Computed values

Within r2SCAN meta-GGA, Ba2MgTe3 (Pnma) is found to have a calculated band gap of 1.97 eV.

Within r²SCAN+rVV10, the (110) surface of MgB12 (Fm-3m) (remark: the crystal distorts in a learned potential) is found to have a semilocal electron affinity of 4.63 eV and a semilocal ionisation energy of 5.17 eV.

Within r²SCAN+rVV10, the (110) surface of TlInCl2 (P213) is found to have a surface energy of 0.29 J/m².

Within r2SCAN meta-GGA, TaFeCo intermetallic (Imma) is found to have a spin polarisation of the current, negative for the minority spin of 37 %, a lowest plasma frequency of any direction of 3.55 eV, a highest plasma frequency of any direction of 3.79 eV, a resistivity times mean free path of 9.7 10⁻¹⁶ Ω m², a resistivity times mean free path, along the best axis of 9.3 10⁻¹⁶ Ω m² and a resistivity times mean free path, along the worst axis of 10.3 10⁻¹⁶ Ω m².